CaBePF in P4/nmm by r2SCAN with spin–orbit coupling => valence-band spin splitting 0.00 meV, spin-splitting coefficient α_VB 0.00 eV Å, magnitude of the conduction-band spin splitting 0.00 meV, spin-splitting coefficient α_CB 0.00 eV Å
Sc4Ga3Sn in Imm2 by r2SCAN => partial DOS of Sc 3d states at E_F per eV and Sc atom 1.16, partial DOS of Ga 4s states at E_F per eV and Ga atom 0.014, partial DOS of Ga 4p states at E_F per eV and Ga atom 0.31, partial DOS of Sn 5s states at E_F per eV and Sn atom 0.011, partial DOS of Sn 5p states at E_F per eV and Sn atom 0.20
rubidium mercury manganese chloride Rb2HgMnCl6 in No. 225 by r2SCAN+U+rVV10 => computed bandgap 1.04 eV
Na4GeO4 in No. 2 by r2SCAN => mean Bader charge on sodium atoms 0.86 e, mean Bader charge on germanium atoms 2.34 e, mean Bader charge on oxygen atoms -1.45 e